Computed values

W₄AuGeC₂ (P-6m2, hexagonal) by LDA => density of electronic states g(E) within roughly 0.2 eV on either side of the Fermi level 0.540 states/eV per atom
Mn4GaC2As (P-6m2), at 1.5 GPa by r2SCAN => density of electronic states g(E) within roughly 0.2 eV on either side of the Fermi level 0.463 states/eV per atom, spin polarization ratio near the Fermi energy -21.43 %, maximum atom-resolved spin moment 2.571 Bohr magnetons
Mn5Ga (Cmmm) by LDA => density of electronic states g(E) within roughly 0.2 eV on either side of the Fermi level 1.159 states/eV per atom, spin polarization ratio near the Fermi energy 35.86 %, maximum atom-resolved spin moment 2.285 Bohr magnetons
Sc2PSb (P63/mmc) by HSE06 => density of electronic states g(E) within roughly 0.2 eV on either side of the Fermi level 0.171 states/eV per atom, Voigt–Reuss–Hill shear modulus 52.89 GPa, VRH-averaged elastic modulus E 131.7 GPa, C11 135.4 GPa, C12 48.38 GPa, C13 64.16 GPa
Nb₃CrC₃ (R3m, rhombohedral) by WC => density of electronic states g(E) within roughly 0.2 eV on either side of the Fermi level 0.306 states/eV per atom
Hf₄Ti₂SiGe₃ (Amm2, orthorhombic) by BLYP => density of electronic states g(E) within roughly 0.2 eV on either side of the Fermi level 0.920 states/eV per atom
HfNi3 (Pmmn) by AM05 => density of electronic states g(E) within roughly 0.2 eV on either side of the Fermi level 0.448 states/eV per atom
Al₄N₃As (Cm, monoclinic) by vdW-DF2 => density of electronic states g(E) within roughly 0.2 eV on either side of the Fermi level 0.031 states/eV per atom
ZrPo (P6₃/mmc, hexagonal), +1.5% [1-100] uniaxial strain, lateral dimensions fixed by HSE06 => density of electronic states g(E) within roughly 0.2 eV on either side of the Fermi level 0.277 states/eV per atom, strain-induced change in total energy 1.899 meV per atom, applied uniaxial stress (σ > 0 for tension) 1.661 GPa
1T-ZrTe₂, [1-100] axis strained uniaxially by -0.8% by rev-vdW-DF2 => density of electronic states g(E) within roughly 0.2 eV on either side of the Fermi level 0.334 states/eV per atom, Fermi-surface average of vF 4.848 10⁵ m/s, strain-induced change in total energy 0.405 meV per atom, applied uniaxial stress (σ > 0 for tension) -0.508 GPa
ScAgZnAl (F-43m), on the lattice of ScCuZnAl by r2SCAN+rVV10 => density of electronic states g(E) within roughly 0.2 eV on either side of the Fermi level 0.262 states/eV per atom, Fermi-surface average of vF 8.768 10⁵ m/s
CuBeSe₂ (I-42d, tetragonal), [110] axis strained uniaxially by +0.5% by HSE06 => density of electronic states g(E) within roughly 0.2 eV on either side of the Fermi level 0.510 states/eV per atom
In₃AlN₂As₂ (Pmm2, orthorhombic) by r2SCAN-L => density of electronic states g(E) within roughly 0.2 eV on either side of the Fermi level 0.164 states/eV per atom
Mn₂B (I4/mcm, tetragonal), at a pressure of 6 GPa by SCAN => density of electronic states g(E) within roughly 0.2 eV on either side of the Fermi level 0.754 states/eV per atom
Ag₃Sn (P6₃/mmc, hexagonal), (10-10) plane strained biaxially by +0.8% by LDA (remark: doubtful) => density of electronic states g(E) within roughly 0.2 eV on either side of the Fermi level 0.274 states/eV per atom
Zr3Rh4Ni (P4/mmm) by PBEsol (remark: doubtful: the average over energy may be far from the value at the Fermi level itself, and can even change the other way) => density of electronic states g(E) within roughly 0.2 eV on either side of the Fermi level 0.587 states/eV per atom
Ti₆AlPb (P-6m2, hexagonal) by MS-PBEl (remark: doubtful: the average over energy may be far from the value at the Fermi level itself, and can even change the other way) => density of electronic states g(E) within roughly 0.2 eV on either side of the Fermi level 0.839 states/eV per atom
CaNiSi₂ (R-3m, rhombohedral) by r2SCAN => density of electronic states g(E) within roughly 0.2 eV on either side of the Fermi level 0.279 states/eV per atom, Fermi-surface average of vF 7.121 10⁵ m/s, ΔE (vs. Cmcm phase) 11.72 meV per atom, ν (Hill average) 0.256, longitudinal sound velocity vl (polycrystalline) 6.658 km/s, transverse acoustic velocity vT in polycrystalline form 3.811 km/s
AuNiSn₄ (I-4m2, tetragonal) by BEEF-vdW => density of electronic states g(E) within roughly 0.2 eV on either side of the Fermi level 0.524 states/eV per atom
MoSn₂S₂Se₄ (C2/m, monoclinic) by LDA => density of electronic states g(E) within roughly 0.2 eV on either side of the Fermi level 0.523 states/eV per atom, maximum atom-resolved spin moment 0.620 Bohr magnetons
Fe₂OsB₃ (R32, rhombohedral) by HISS => density of electronic states g(E) within roughly 0.2 eV on either side of the Fermi level 0.248 states/eV per atom
Ag₅Cu₃ (P4/mmm, tetragonal) by AM05 => density of electronic states g(E) within roughly 0.2 eV on either side of the Fermi level 0.273 states/eV per atom
Zr5Te4 (I4/m) by PBEsol => density of electronic states g(E) within roughly 0.2 eV on either side of the Fermi level 0.602 states/eV per atom
Co3Cu3Al2 (Amm2), +1.5% biaxial strain in the (001) plane by r2SCAN => density of electronic states g(E) within roughly 0.2 eV on either side of the Fermi level 0.552 states/eV per atom, spin polarization ratio near the Fermi energy -45.23 %, maximum atom-resolved spin moment 1.604 Bohr magnetons
CaZn₂Ga (R-3m, rhombohedral) by HSE06 => density of electronic states g(E) within roughly 0.2 eV on either side of the Fermi level 0.371 states/eV per atom, Voigt–Reuss–Hill shear modulus 23.79 GPa, VRH-averaged elastic modulus E 60.62 GPa, C11 110.5 GPa, C12 30.74 GPa, C13 22.55 GPa
ScIrFeB2 (I-4m2) by HISS => density of electronic states g(E) within roughly 0.2 eV on either side of the Fermi level 0.232 states/eV per atom, spin polarization ratio near the Fermi energy 20.39 %, maximum atom-resolved spin moment 2.798 Bohr magnetons
NbRuFeIn (F-43m, cubic), (001) plane strained biaxially by -1.5% by BEEF-vdW => density of electronic states g(E) within roughly 0.2 eV on either side of the Fermi level 0.248 states/eV per atom, Fermi-surface average of vF 1.932 10⁵ m/s, strain-induced change in total energy 7.430 meV per atom, average of the two in-plane principal stresses (tension taken as positive) -4.842 GPa
HfTiC (P4/nmm, tetragonal) by LAK => density of electronic states g(E) within roughly 0.2 eV on either side of the Fermi level 0.516 states/eV per atom
RbTlZn₂Bi₂ (P-3m1, trigonal) by HSE06 => density of electronic states g(E) within roughly 0.2 eV on either side of the Fermi level 0.037 states/eV per atom
MgPtSn (F-43m, cubic) by SCAN+rVV10 => density of electronic states g(E) within roughly 0.2 eV on either side of the Fermi level 0.406 states/eV per atom, Fermi-surface average of vF 10.03 10⁵ m/s
2H-TaSe2 (P63/mmc), -1% uniaxial strain along [11-20] by HISS+SOC => density of electronic states g(E) within roughly 0.2 eV on either side of the Fermi level 0.448 states/eV per atom
BaNa₆Sb (R-3m, rhombohedral) by PBEsol => density of electronic states g(E) within roughly 0.2 eV on either side of the Fermi level 0.566 states/eV per atom